{"formula": "Au₂Zn₃Cu₃", "sg": "Pmmn", "case": "2/2 SL", "xc": "PBEsol+D3", "DOS near EF (about ±0.4 eV) [states/eV per atom]": 0.281}
{"formula": "KCuC2", "sg": "P42/mmc", "xc": "r2SCAN meta-GGA", "optical absorption threshold at 10 per micron [eV]": 2.411, "R(589 nm) [%]": 18.91, "refractive index n (λ = 589 nm)": 2.538, "imaginary refractive index (589 nm)": 0.050, "refractive index n (λ = 193 nm)": 1.508, "imaginary refractive index (193 nm)": 0.500}
{"formula": "Ca₂MgH₆", "sg": "P3̄m1", "xc": "HSE06 hybrid DFT", "hole effective mass mh* harmonically averaged over directions [m_e]": 0.408}
{"formula": "HfZrNi2Si2Ge2", "sg": "Pm", "case": "2 + 2 superlattice", "xc": "r2SCAN meta-GGA", "volume [A^3/atom]": 15}
{"formula": "SrMg2Au", "sg": "Cmcm", "xc": "r2SCAN meta-GGA", "computed VBM–CBM gap [eV]": 0.0}
{"formula": "ordered Hf₀.₂₅Ti₀.₂₅Zr₀.₅S₀.₅Se₁.₅", "sg": "Pm", "case": "1/1 SL", "xc": "LAK", "remark": "doubtful", "CBM effective mass [m_e]": 0.58}
{"formula": "CdTiAlGa", "sg": "Pmm2", "case": "2/2 SL", "xc": "r2SCAN meta-GGA", "mean interatomic distance between aluminum and its 12 nearest neighbouring atoms [angstrom]": 2.867}
{"formula": "SrSiO₃", "sg": "Pm3̄m", "measured": "SrSiO3 (C2/c): formation enthalpy = -371.2 kcal/mol, or -3.219 eV/atom (single crystal, 298 K)", "xc": "DFT (PBEsol)", "formation energy per atom [eV/atom]": -2.9}
{"formula": "Pb3NBi", "sg": "P63/mmc", "xc": "DFT (PBEsol)", "formation energy per atom [eV/atom]": 0.2}
{"formula": "NiAs-type IrSn", "xc": "r2SCAN meta-GGA", "formation energy per atom [eV/atom]": -0.3}
{"formula": "WV4", "sg": "I4/m", "xc": "MS2", "DOS near EF (about ±0.4 eV) [states/eV per atom]": 1.403}
{"formula": "ordered Ta₀.₅Nb₀.₅Al₃", "sg": "P4/mmm", "case": "1/1 SL", "xc": "DFT (PBEsol)", "DOS near EF (about ±0.4 eV) [states/eV per atom]": 0.177}